Computed values

crystal  space group  theory  remark  result
Ga$_5$CoLa  P4/mmm  HSE03  -  lowest zone-center optical phonon frequency (negative if imaginary) 61.57 1/cm
Pb$_3$Sn$_2$SeTe$_4$  R3m  rVV10  doubtful  unit cell dimension c 56.10 Å